Computed values

Calculations on InGaS$_2$ in R3m, No. 160 with PBE0@PBE yield a calculated band gap of 2.26 eV. With DFT-HSE06, we obtain for HfZr3O8 in Amm2 a calculated band gap of 5.80 eV.